Simulation summary

- corundum (aluminum(III) oxide), (Mg_Al–Si_Al) defect complex, charge +1, spin 1/2, about C1 symmetry, nucleus: Al with 6 O at 1.83 to 2.05 Å, 2.05 Å from the atom with the most spin: DD-PBE0 on HSE06 geometries quadrupole coupling constant CQ(²⁷Al) 3.66 MHz, local spin population from Voronoi analysis -0.005 electrons
- wurtzite AlN in P63mc, Y on Al's site next to a vacancy of N, charge +2, spin 1/2, about Cs symmetry, nucleus: Al with 4 N at 1.82 to 2.22 Å, 3.82 Å from the atom with the most spin: r2SCAN on HSE06 geometries quadrupole coupling constant CQ(²⁷Al) 22.2 MHz, local spin population from Voronoi analysis 0.046 electrons
- tetragonal SrTiO3 in I4/mcm, Al on Ti's site next to F on O's site, charge +1, spin 1/2, on the O site with 4 Sr and 2 Ti at a mean 2.49 Å, about C1 symmetry, nucleus: Al with 5 O at 1.87 to 1.88 Å and 1 F at 2.00 Å, part of the defect, 1.87 Å from the atom with the most spin: DD-PBE0 on HSE06 geometries (remark: some of the distortion may be the host's own) quadrupole coupling constant CQ(²⁷Al) 7.09 MHz, local spin population from Voronoi analysis -0.010 electrons
- C in Fd-3m, Al on C's site next to Be on C's site, charge 0, spin 1/2, about Cs symmetry, nucleus: Al with 6 C at 1.87 to 2.22 Å and 1 Be at 1.94 Å, part of the defect, 1.97 Å from the atom with the most spin: DD-PBE0 on HSE06 geometries (remark: the sign means little, as η is near 1) quadrupole coupling constant CQ(²⁷Al) 9.95 MHz
- beta-gallium sesquioxide, (Al_Ga–Ca_Ga) defect complex, charge +1, spin 1, on the Ga site with 6 O at a mean 2.00 Å and the Ga site with 6 O at a mean 2.00 Å, about C1 symmetry, nucleus: Al with 6 O at 1.88 to 1.96 Å, part of the defect, 5.24 Å from the atom with the most spin: hybrid DFT (HSE06) quadrupole coupling constant CQ(²⁷Al) 3.16 MHz, η_EFG 0.74, local spin population from Voronoi analysis -0.007 electrons, site-projected net spin of s character (PAW sphere) -0.002 electrons, PAW-sphere p spin population of the atom -0.004 electrons, d-orbital spin population in the atom's PAW sphere -0.002 electrons
- monoclinic zirconium(IV) oxide in P21/c, monoclinic, (Al_Zr–v_O) defect complex, charge +2, spin 1/2, on the O site with 3 Zr at a mean 2.09 Å, about C1 symmetry, nucleus: Al with 5 O at 1.85 to 1.91 Å, part of the defect, 1.86 Å from the atom with the most spin: hybrid DFT (HSE06) quadrupole coupling constant CQ(²⁷Al) 5.27 MHz, η_EFG 0.44, local spin population from Voronoi analysis -0.009 electrons, site-projected net spin of s character (PAW sphere) -0.003 electrons, PAW-sphere p spin population of the atom -0.006 electrons, d-orbital spin population in the atom's PAW sphere -0.001 electrons
- o-hafnium(IV) oxide in Pca21, orthorhombic, (Al_Hf–Ta_Hf) defect complex, charge +1, spin 1/2, about C1 symmetry, nucleus: Al with 6 O at 1.91 to 1.99 Å, part of the defect, 1.95 Å from the atom with the most spin: hybrid DFT (HSE06) (remark: the electron may be partly the host's own) quadrupole coupling constant CQ(²⁷Al) 3.23 MHz, η_EFG 0.64, local spin population from Voronoi analysis -0.009 electrons, site-projected net spin of s character (PAW sphere) -0.003 electrons, PAW-sphere p spin population of the atom -0.004 electrons, d-orbital spin population in the atom's PAW sphere -0.001 electrons
- gallium mononitride, (Al_Ga–F_i) defect complex, charge 0, spin 1/2, about Cs symmetry, nucleus: Al with 1 F at 1.72 Å and 3 N at 1.87 to 1.88 Å, part of the defect, 3.11 Å from the atom with the most spin: r2SCAN on HSE06 geometries (remark: this charge is never the stable one) quadrupole coupling constant CQ(²⁷Al) 17.2 MHz, local spin population from Voronoi analysis -0.001 electrons